Simulation summary

Q: What does LDA give for Sc3BiSbTe (space group P2/m, monoclinic) (1/1 SL)?
A: The electronic density of states near the Fermi level (within about 0.4 eV) is 0.470 states/eV per atom.

Task: estimate the SevenNet-l3i5 (machine-learned potential) result for Zr4MnFeZn2 (space group P4/mmm, tetragonal) (1/1 SL).
Answer: stiffness matrix element C11 181.5 GPa, stiffness matrix element C12 121.5 GPa, stiffness matrix element C13 118.1 GPa, stiffness matrix element C33 173.6 GPa and stiffness matrix element C44 -10.80 GPa

Q: What does PBEsol give for Ni4AlGaSi2Ge4 (space group P1, triclinic) (2/2 SL)?
A: The theoretical band-gap energy is 0.00 eV.

Task: estimate the PBEsol result for SrPbH2O2ClBr (space group P3m1, trigonal) (1/1 SL).
Answer: conduction-band effective mass 0.46 m_e